rev-vdW-DF2 gives MoO2Cl2 adsorbed on the clean Cu(110) surface (associative (non-dissociative) adsorption at 0.93 nm⁻²) (remark: partly dissociated, with a bond stretched by over 18%; at best metastable, as a reacted form is lower in r2SCAN+rVV10) a shortest Mo-Cu bond length between adsorbate and surface of 2.71 Å.